Simulation summary

Compound	System	Functional	Remark	Result
F-containing amorphous Al$_{2}$O$_{3}$ (restructured, HF uptake of 3.6 molecules nm⁻²)	reaction HF(g) → HF(surface, split or whole), 1.11 nm² supercell	HSE06//r2SCAN+rVV10	not checked against measurements; a rebuilt layer, which a real surface needn't reach; one patch of a glass that a learned potential made	cumulative average reaction energy up to this coverage, starting from zero -1.25 eV; avg. reaction energy, initial coverage 1.8 nm⁻², final coverage as stated -1.16 eV
Cl-covered Si(100) at 8.5 Cl atoms/nm², starting from the clean p(2×2) buckled-dimer surface	reaction 1/2 Cl2(g) → Cl(surface), 1.18 nm² supercell	RPBE//r2SCAN+rVV10	r2SCAN+rVV10 missed its lab check on metals; a rebuilt layer, which a real surface needn't reach	cumulative average reaction energy up to this coverage, starting from zero -1.98 eV; avg. reaction energy, initial coverage 6.8 nm⁻², final coverage as stated -0.48 eV
initially bare Mo(110), after adsorbing 4.8 S per nm²	reaction S(g) → S(surface), 0.84 nm² cell	r2SCAN+rVV10	this method missed its lab check	cumulative average reaction energy up to this coverage, starting from zero -6.42 eV
4H-SiC(0001), with one H on each top Si atom, after adsorbing 6.1 HCl per nm²	reaction HCl(g) → HCl(surface, split or whole), 0.98 nm² supercell	r2SCAN+rVV10	this method missed its lab check on metals; a rebuilt layer, which a real surface needn't reach; on the hexagonally stacked one of this polytype's two terraces	cumulative average reaction energy up to this coverage, starting from zero -0.42 eV; avg. reaction energy, initial coverage 4.1 nm⁻², final coverage as stated -0.05 eV
surface obtained from bare a-HfO$_{2}$ by exchanging 5.0 O per nm² for 2 Br apiece	reaction O(surface) + Br2(g) → 2 Br(surface) + 1/2 O2(g), 1.20 nm² supercell	HSE06//r2SCAN+rVV10	not checked against measurements; a rebuilt layer, which a real surface needn't reach; one patch of a glass that a learned potential made	cumulative average reaction energy up to this coverage, starting from zero 0.47 eV
(111)-oriented bixbyite In$_{2}$O$_{3}$ with 1.7 oxygen atoms per nm² of its clean surface exchanged for chlorine at 2 Cl per O	reaction O(surface) + 2 HCl(g) → 2 Cl(surface) + H2O(g), 1.78 nm² supercell	RPA@PBEsol//r2SCAN+rVV10	not checked against measurements	cumulative average reaction energy up to this coverage, starting from zero -2.77 eV
restructured amorphous Si$_{3}$N$_{4}$ surface bearing NH$_{2}$ and NH following uptake of 5.2 HF per nm²	reaction HF(g) → HF(surface, split or whole), 1.16 nm² supercell	RPBE//r2SCAN+rVV10	not checked against measurements; a rebuilt layer, which a real surface needn't reach; its edge-sharing tetrahedra may be unusually reactive; one patch of a glass that a learned potential made	cumulative average reaction energy up to this coverage, starting from zero -1.64 eV; avg. reaction energy, initial coverage 3.4 nm⁻², final coverage as stated -1.57 eV
(010) surface of NiSi (indexed in Pnma with b as the shortest axis), initially clean, following adsorption of 3.5 iodine atoms per nm²	reaction I(g) → I(surface), 1.13 nm² supercell	RPBE//r2SCAN+rVV10	not checked against measurements; a rebuilt layer, which a real surface needn't reach; the starting surface has a lower form	cumulative average reaction energy up to this coverage, starting from zero -1.98 eV